| Formula | Space group | System | Theory | Remark | Result |
|---|---|---|---|---|---|
| a single Au adatom on monolayer h-BN under 1.5% of biaxial tension | - | - | transition-state theory on HSE06//r²SCAN+rVV10 with r²SCAN+rVV10's prefactor | the same calculation in r2SCAN+rVV10 missed its lab check on barriers; only a scale, as the barrier is under 3 kT | per-path rate constant for hopping in the lowest-barrier direction at 25 °C 4.2e+11 s⁻¹; per-path rate constant for hopping in the lowest-barrier direction at 100 °C 5.2e+11 s⁻¹; per-path rate constant for hopping in the lowest-barrier direction at 250 °C 6.7e+11 s⁻¹; per-path rate constant for hopping in the lowest-barrier direction at 400 °C 7.7e+11 s⁻¹ |
| Mo₃Si (trimolybdenum silicide) | Pm3̄n, cubic | freestanding 0.74-nm-thick (111)-oriented thin film, 11-atomic-layer slab with two Si-terminated surfaces | DFT (r2SCAN) | - | relaxed interlayer distance between layers 1 and 2 from the top 0.610 Å; relaxed interlayer distance between layers 2 and 3 from the top 0.654 Å; relaxed interlayer distance between layers 3 and 4 from the top 0.619 Å |
| low quartz (silicon(IV) oxide) | - | V_{O}–Ge_{Si} center, net spin moment: 0 μB for charge 0, 1 μB for charge -1 | DD-r²SCAN | the same atoms are lower as another defect | (-/0) CTL above the VBM 8.78 eV; (-/0) CTL below the CBM 1.80 eV |
| added argon atom in amorphous Ru₅₀Ta₅₀ | - | in one cell, at the most stable site, with nearby atoms Ta 2.55, Ru 2.63, Ta 2.64, Ta 2.76, Ru 2.89, Ta 2.90, Ta 3.24 Å away | DFT (r2SCAN) | a most stable site has a host atom moved to another place, and a lower one may have been missed; a learned potential made the glass | ν_min of the three Ar modes (host fixed) 154 cm^-1; ν_2 of Ar (fixed host, ν_1 ≤ ν_2 ≤ ν_3) 186 cm^-1; frequency of the highest of three localized Ar vibrations with the host held fixed 248 cm^-1 |